Calculated properties

HfTaC2 (R-3m) | r²SCAN | density of states within about 0.4 eV of the Fermi energy 0.255 states/eV per atom
Hf2Ga (I4/mcm) | LDA | calculated band gap 0.0 eV [measured: band gap 0 eV (C16 (Al2Cu type), a metal, no gap)]
SnSi2C3 (Imm2) | GGA-PBE | bulk modulus K 179 GPa
antiperovskite La3AlC | GGA-PBE | ρ_calc 5.374 g/cm^3 | mean nearest-neighbor separation 2.817 angstrom | lattice parameter a 5.202 angstrom | mean separation ⟨d⟩ between lanthanum and its 2 closest neighbors 2.601 angstrom
Ga8Se5S3, sheet | GGA-PBEsol (remark: doubtful) | CBM depth below vacuum 3.8 eV
Si2N2O(110) (Cmc21), film thickness 9.4 Å | HSE06@PBE | CBM depth below vacuum 2.5 eV
AuGa(010) (Pnma), film thickness 7.5 Å | RPBE (remark: doubtful) | density of states within about 0.2 eV of the Fermi energy 0.397 states/eV per atom
α-Ta(110), film thickness 16.3 Å | GGA-PBE | work function Φ 4.3 eV [measured: work function 4.75 eV (single crystal, (110) face, thermionic emission)]